First-principles data

With r2SCAN meta-GGA, we obtain for ZrMnIr [Imma] a ΔEf of -0.71 eV atom⁻¹.

Calculations on Nb₃B₃C [Cmcm] with r2SCAN meta-GGA yield a ΔEf of -0.78 eV atom⁻¹.

Calculations on Cu2ZnIn2S5 [Cm] with r2SCAN+rVV10 yield a ΔEf of -0.69 eV atom⁻¹.

With r2SCAN meta-GGA, we obtain for LiAg₇Al₈S₁₆ [I-4] a ΔEf of -0.99 eV atom⁻¹.

Calculations on zincblende magnesium telluride with r2SCAN meta-GGA yield a ΔEf of -1.06 eV atom⁻¹. Measurements on MgTe (phase not stated) find a formation enthalpy of -50 kcal/mol (298 K).

With HSE06 hybrid DFT, we obtain for TaNb2O7F [Cmm2] (no spin) a ΔEf of -2.88 eV atom⁻¹.

With r2SCAN+rVV10, we obtain for Cs₂BaP₂O₇ [P2₁/c] a ΔEf of -2.76 eV atom⁻¹.

With r2SCAN meta-GGA, we obtain for Ag₁₆Be₇PdGe₈S₃₂ [C2] a ΔEf of -0.49 eV atom⁻¹.

With HSE06+D3, we obtain for ordered In₀.₈₇₅Ga₀.₁₂₅Sb [P-4m2] a ΔEf of -0.13 eV atom⁻¹.

With r2SCAN meta-GGA, we obtain for Co₂VSn [Fm-3m] (spin-unpolarized) a ΔEf of 0.14 eV atom⁻¹.

With r2SCAN meta-GGA, we obtain for Zr5C3As2 [R-3m] a ΔEf of -1.12 eV atom⁻¹.

With r2SCAN meta-GGA, we obtain for Mn5Ge [Amm2] a ΔEf of -0.05 eV atom⁻¹.

Calculations on Ni₃TeSe [R3] with r2SCAN+rVV10 yield a ΔEf of -0.23 eV atom⁻¹.

Calculations on rocksalt sodium fluoride [Fm-3m] with r2SCAN meta-GGA yield a ΔEf of -2.95 eV atom⁻¹. As measured, NaF (Fm-3m) has a formation enthalpy of -136 kcal/mol (from solid metal and gaseous halogen).

With r2SCAN meta-GGA, we obtain for Be₃₅NiSe₃₆ [P1] a ΔEf of -0.83 eV atom⁻¹.

Calculations on TaIrSi [Pnma] with r2SCAN+rVV10 yield a ΔEf of -0.88 eV atom⁻¹.

Calculations on HfTi₂N₂ [C2/m] with r2SCAN meta-GGA yield a ΔEf of -1.58 eV atom⁻¹.

Calculations on laitakarite (Bi₄Se₃) [R-3m] with r2SCAN+rVV10 yield a ΔEf of -0.31 eV atom⁻¹.

Calculations on Mg2MnF6 [P-31m] with r2SCAN+U yield a ΔEf of -3.53 eV atom⁻¹.

With r2SCAN meta-GGA, we obtain for Ba2CaIrO6 [Fm-3m] a ΔEf of -2.39 eV atom⁻¹.

Calculations on sodium peroxide (Na₂O₂) [P-62m] with HSE06 hybrid DFT yield a ΔEf of -1.06 eV atom⁻¹. Experiment gives it a formation enthalpy of -119.2 kcal/mol (298 K).

With r2SCAN+rVV10, we obtain for Ag₈NiSn₃Te₄S₈ [Cm] a ΔEf of -0.18 eV atom⁻¹.

Calculations on LuSc15In32O72 [P3] with r2SCAN meta-GGA yield a ΔEf of -2.48 eV atom⁻¹.

With r2SCAN meta-GGA, we obtain for Rb₂₄La₇GaSb₁₆O₄₈ [P-3m1] a ΔEf of -2.07 eV atom⁻¹.